{"compound": "HfMoN", "space_group": "P4/nmm", "system": "C substituting for N, 1 in 8", "method": "r²SCAN", "DOS within ~0.4 eV of E_F [states/eV per atom]": 0.403}
{"compound": "CuMg7O8", "space_group": "P4/mmm", "system": "V_O[0] center (site 1 of 4), 64-atom cell", "method": "LDA", "DOS within ~0.4 eV of E_F [states/eV per atom]": 0.119}
{"compound": "AgLa5Pb3", "space_group": "P63/mcm", "method": "r²SCAN", "DOS within ~0.4 eV of E_F [states/eV per atom]": 0.899, "G_H [GPa]": 24.16, "modulus of elasticity (Hill average) [GPa]": 62.35, "C11 [GPa]": 93.38, "C12 [GPa]": 46.29, "C13 [GPa]": 31.60}
{"compound": "Cs3I5Mn", "space_group": "I4/mcm", "system": "V_I[0] center (next to 6 Cs), 36-atom cell", "method": "HSE06", "theoretical widest gap in the density of states around E_F [eV]": 4.059, "total spin magnetic moment of the cell [μ_B]": 21, "maximum local spin moment [μ_B]": 4.528}
{"compound": "Ba3C3N3Rh", "space_group": "P63/m", "system": "(0001) face, 11.5 Å film", "method": "HSE06", "theoretical bandgap energy [eV]": 0.21}
{"compound": "SbGaS2Te", "space_group": "Cc", "system": "(010) surface, 18.6 Å film", "method": "GGA-PBEsol", "surface energy γ [J/m2]": 0.12}
{"compound": "CaMg6Y", "space_group": "P4/mmm", "system": "Li substituting for Mg (site 1 of 2), 1 in 24", "method": "HSE06", "DOS within ~0.4 eV of E_F [states/eV per atom]": 0.551}
{"compound": "CdMgTe2", "space_group": "Fdd2", "method": "HSE06", "theoretical bandgap energy [eV]": 2.38}